Simulation summary

Q: What does DFT-r2SCAN give for Fe6Ni7Al14 [R-3]?
A: The formation energy is -0.46 eV/atom.

Task: estimate the DFT-r2SCAN result for the (001) surface of monoclinic Al3 W1 [C2/m, monoclinic] (slab: large).
Answer: adsorption energy of CO by r2SCAN -1.14 eV

Q: What does r2SCAN+rVV10 give for monoclinic Cd1 Mg1 S3 Zn1 [Cc, monoclinic]?
A: The formation energy is -1.14 eV/atom.

Q: What does DFT-r2SCAN give for the (100) surface of monoclinic Cd7 Cu1 In1 Mg23 O32 [Cm, monoclinic] (remark: may be polar)?
A: The surface energy is 1.23 J/m2.